DFT results

Calculations on SrGeF6 in R-3m, rhombohedral with r2SCAN yield a lowest optical phonon at the zone centre (negative if imaginary) of -42.15 cm⁻¹. With SevenNet-0 (machine-learned potential), we obtain for Ba5Sb2OTe in P4/mmm, tetragonal a lowest optical phonon at the zone centre (negative if imaginary) of -105.9 cm⁻¹. Calculations on AlIn5P4As2 in P3m1, trigonal (+2.4% (0001) biaxial strain) with r2SCAN yield a lowest optical phonon at the zone centre (negative if imaginary) of 33.81 cm⁻¹. Calculations on Al6PAs2Sb3 in P3m1, trigonal (+0.75% (0001) biaxial strain) with PBEsol yield a lowest optical phonon at the zone centre (negative if imaginary) of 33.97 cm⁻¹, a mean lattice thermal conductivity at 300 K of 18.72 W/(m K), a lattice thermal conductivity across the c axis at 300 K of 22.59 W/(m K) and a mean lattice thermal conductivity at 300 K with a single isotope of each element of 18.89 W/(m K). With r2SCAN, we obtain for Li3YSc2S3Te3 in P31m (-0.8% biaxial strain in the (10-10) plane) a lowest optical phonon at the zone centre (negative if imaginary) of 67.54 cm⁻¹. Calculations on Zn2Al in Cmmm (on the lattice of Ag2Al) with PBEsol yield a lowest optical phonon at the zone centre (negative if imaginary) of 42.23 cm⁻¹. Calculations on Zr2Ti in P6/mmm, hexagonal with PBEsol yield a lowest optical phonon at the zone centre (negative if imaginary) of 80.64 cm⁻¹. With PBEsol, we obtain for SnGa4Sb2Se in I-42m, tetragonal a lowest optical phonon at the zone centre (negative if imaginary) of 49.95 cm⁻¹.